DFT results

first transition state (TS1) of aqueous Si–N bond cleavage by H2O, assisted by H3PO4, in the Si(NHSiH3)(NH2)2-NH2 cluster model of silicon nitride, 3 further explicit waters, etchant at 1 mol/L, associative path; at this point: Si-O forms
functional: B3LYP-D4/C-PCM
Si(central)–N(leaving) bond length: 1.738 angstrom
magnitude of the imaginary vibrational frequency: 118 1/cm
length of the forming Si–O bond: 2.376 angstrom
attack angle relative to the bond to the leaving group: 83 degrees

electron-impact ion-pair formation from gas-phase SnCl3 giving SnCl2⁺ and Cl⁻
functional: ωB97M-V//ωB97X-D3(BJ)
remark: not checked against measurements
thermodynamic threshold (T = 0 K): 8.20 eV

(101) face of alpha-cristobalite SiO2 carrying 4.9 hydroxyls per square nanometre as single silanols, N atom (in C6H17HfN2; bonded to 2 C and Hf; one of 2 alike) of the adsorbed product of the step O-Hf(NEtMe)3* + H2 → O-HfH(NEtMe)2* + HNEtMe (earlier: Hf(NEtMe)4 binds at O-H and loses NEtMe as HNEtMe), adsorbate coverage of 0.61 per nm²
functional: r²SCAN ΔSCF on r²SCAN+rVV10 geometries
remark: its lab check passed, but had no case like this; the product may have lower forms
N 1s core-level binding energy (CLBE, from the surface's pre-adsorption vacuum level, aligned to one measured peak): 402.82 eV

gas-phase ion-pair formation e⁻ + TiCpH → TiCp⁺ + H⁻ + e⁻
functional: ωB97M-V//ωB97X-D3(BJ)
remark: not checked against measurements
thermodynamic threshold (T = 0 K): 7.90 eV

CsCl-type IrAl(110) / about 10 Å of melt-quenched TiN / CsCl-type IrAl(110) junction, energetically most favorable of 3 small supercell samples, bottom-to-top layer order, in-plane alignment with close-packed rows parallel
functional: LAK + Landauer transport
remark: the same calculation in r2SCAN missed its lab check on sharp joins of pure metals; a learned potential made the glass
specific resistance: 19.4 fΩ m²
mean electron reflectance: 84.5 %
G/A (Landauer): 0.04364 ×10¹⁵ S/m²

adsorbate-free CoSi2(111) cut to expose an intact Si-Co-Si sandwich layer, N atom (bonded to 2 C and Si, and to Si of the surface) of intact adsorbed SiMe3(NMe2), adsorbate coverage of 0.91 per nm²
functional: RPBE ΔSCF on r²SCAN+rVV10 geometries
remark: not checked against measurements
shift in nitrogen 1s binding energy, after adding the work function of the surface without adsorbate, from that of N bonded to 2 C and one Si in N,N-dimethyltrimethylsilylamine vapour: 0.98 eV

bare Si(100), with buckled dimers (p(2×2)), C atom (bonded to 3 H and C; C-C 1.51 Å) of intact adsorbed AlEt3, coverage 0.85 per nm²
functional: r²SCAN ΔSCF on r²SCAN+rVV10 geometries
remark: its lab check passed, but had no case like this; at best metastable, as a reacted form is lower
C 1s core-level binding energy (CLBE, from the surface's pre-adsorption vacuum level, aligned to one measured peak): 289.29 eV

freestanding HfO2 membrane with (010) faces and 8 cation layers, derived from the centrosymmetric Pbcn polymorph, indices defined for lattice constants 4.9, 5.7, 5.2 Å, nothing adsorbed
functional: HSE06 on r²SCAN+rVV10 geometries
remark: not checked against measurements
specific surface energy (mean of both faces): 1.4 J/m2
energy with respect to the bulk monoclinic (P21/c) phase: 346.2 meV per cation
energy of the parent bulk crystal relative to the bulk monoclinic (P21/c) phase: 65.5 meV per cation
absolute difference in E_vac between the top and bottom surfaces: 0.00 eV